Computed values

1. gaseous SiHCl2, name: dichlorosilyl radical: CCSD(T)//ωB97X-D3(BJ) (remark: not checked against measurements) vertical ionization energy 8.92 eV, vertical electron affinity 1.47 eV, anion vertical detachment energy 3.10 eV
2. gaseous BO2, name: boron dioxide: ωB97M-V//ωB97X-D3(BJ) (remark: not checked against measurements) vertical ionization energy 13.03 eV, adiabatic ionization energy 12.98 eV, vertical electron affinity 4.44 eV, anion vertical detachment energy 4.44 eV
3. gaseous GePhCl3, name: trichloro(phenyl)germane: ωB97M-V//ωB97X-D3(BJ) (remark: not checked against measurements) vertical ionization energy 9.72 eV, adiabatic ionization energy 9.42 eV, adiabatic electron affinity 1.35 eV, anion vertical detachment energy 3.16 eV
4. gaseous IrCp(chd), name: (1,3-cyclohexadiene)(cyclopentadienyl)iridium: ωB97M-V//ωB97X-D3(BJ) (remark: not checked against measurements) vertical ionization energy 7.24 eV, adiabatic ionization energy 6.74 eV